DFT results

Si2ON2 (space group Cmc2_1), substitutional P on the N site by DD-RSH-CAM => nearest-neighbor P-N distance (charge state +2) 1.94 Å, off-center distance of the P dopant, charge state +2 1.39 Å, nearest-neighbor P-Si distance (charge state +1) 2.12 Å, off-center distance of the P dopant, charge state +1 0.57 Å, nearest-neighbor P-Si distance (charge state 0) 2.11 Å, off-center distance of the P dopant, charge state 0 0.93 Å
Al7BN8 (space group Cm), substitutional P on the B site, ordered alloy by hybrid DFT (HSE06) (remark: this charge state isn't settled) => nearest-neighbor P-N distance (charge state -4) 1.86 Å, off-center distance of the P dopant, charge state -4 0.68 Å
ScAl7N8 (space group Cm), substitutional P on the Al site, chemically ordered alloy, 2a site, 4 N neighbors, mean bond length 1.91 Å by DD-RSH-CAM => nearest-neighbor P-N distance (charge state -2) 1.74 Å, off-center distance of the P dopant, charge state -2 0.75 Å, nearest-neighbor P-N distance (charge state -4) 1.87 Å, off-center distance of the P dopant, charge state -4 0.87 Å
GaAl7N8 (space group Cm), substitutional P on the Ga site, ordered alloy by DFT (r2SCAN) => nearest-neighbor P-N distance (charge state 0) 1.77 Å, off-center distance of the P dopant, charge state 0 0.09 Å
InAl7N8 (space group Cm), substitutional P on the In site, ordered alloy by DFT (r2SCAN) => nearest-neighbor P-N distance (charge state +2) 1.69 Å, off-center distance of the P dopant, charge state +2 0.02 Å, nearest-neighbor P-N distance (charge state 0) 1.77 Å, off-center distance of the P dopant, charge state 0 0.10 Å
an adatom of P on free-standing monolayer h-BN by hybrid DFT (HSE06) (remark: lacks dispersion, which matters here; such sites, shapes and spins missed their lab check) => P–N bond length to the nearest neighbor (q = 0) 4.08 Å, P Bader charge, charge state 0 0.01 e
anosovite-type Ta3N5, substitutional P on the Ta site, 8f position, CN = 6 (N), average neighbour distance 2.09 Å by DFT (r2SCAN) (remark: this charge state isn't settled) => nearest-neighbor P-N distance (charge state +4) 1.61 Å, off-center distance of the P dopant, charge state +4 0.73 Å, nearest-neighbor P-N distance (charge state +3) 1.61 Å, off-center distance of the P dopant, charge state +3 0.61 Å, nearest-neighbor P-N distance (charge state 0) 1.65 Å, off-center distance of the P dopant, charge state 0 0.28 Å
beta-Si3N4, substitutional P on the Si site by DFT (r2SCAN) => nearest-neighbor P-N distance (charge state -1) 1.72 Å, off-center distance of the P dopant, charge state -1 1.38 Å, nearest-neighbor P-N distance (charge state -3) 1.78 Å, off-center distance of the P dopant, charge state -3 1.79 Å